{"formula": "RbZn4(BO3)3", "sg": "P2/c, no. 13", "case": "B vacancy (V_B), Wyckoff 2f, x = 0.5, y = 0.65, z = 0.25", "xc": "r2SCAN with HSE06 band edges", "remark": "further charges may be stable", "double donor level (+/2+) above E_v [eV]": 0.68, "double donor level (+/2+) below E_c [eV]": 4.09, "donor level (0/+) above E_v [eV]": 1.79, "donor level (0/+) below E_c [eV]": 2.97, "acceptor level (-/0) above E_v [eV]": 1.84, "acceptor level (-/0) below E_c [eV]": 2.93}
{"formula": "Nb0.75Tb0.25B2", "sg": "P6/mmm, no. 191", "case": "random alloy", "xc": "r2SCAN", "E_form [eV atom⁻¹]": -0.73}
{"formula": "AgMg2InS4", "sg": "I-42m, no. 121", "case": "Li dopant on a Mg site (Li_Mg)", "xc": "r2SCAN with HSE06 band edges", "remark": "further charges may be stable", "zero-phonon line for electron capture in charge state 0 [eV]": 2.02, "Franck–Condon shift for electron capture at charge 0 [eV]": 0.31, "average phonon energy ⟨ħω⟩ for electron trapping at a defect of charge 0 [meV]": 34, "HR factor S, lower limit (e⁻ capture, charge state 0)": 9.2, "classical ΔE_b for nonradiative electron capture at charge 0 [eV]": 2.32, "luminescence peak if a centre of charge 0 captures an electron radiatively [eV]": 1.71}
{"formula": "hexagonal lanthanum(III) oxide", "sg": "P-3m1, no. 164", "case": "Sr dopant on a La site (Sr_La)", "xc": "HSE06", "remark": "shallow levels aren't counted", "min. stable charge state [e]": -1}